- Mg2Rh4GaSi (P4/mmm, no. 123): vdW-DF3-opt2 DOS within ~0.2 eV of EF 0.185 states/eV per atom
- BaPd2Au (R-3m, no. 166): WC DOS within ~0.2 eV of EF 0.387 states/eV per atom, average vF 7.444 10⁵ m/s
- La2PtGe (Amm2, no. 38): PBEsol DOS within ~0.2 eV of EF 0.564 states/eV per atom, average vF 3.183 10⁵ m/s, GH 25.40 GPa, VRH-averaged elastic modulus E 68.62 GPa, polarization-averaged intraband plasma energy 2.693 eV, orientationally averaged ρλ figure of merit 27.72 10⁻¹⁶ Ω m²
- L12 PtNi3 (Pm-3m), -2% biaxial strain in the (110) plane: MGGAC DOS within ~0.2 eV of EF 1.091 states/eV per atom, average vF 2.914 10⁵ m/s, electron spin polarization in an energy window around EF -73.67 %, largest local magnetic moment (spin contribution) 0.864 μB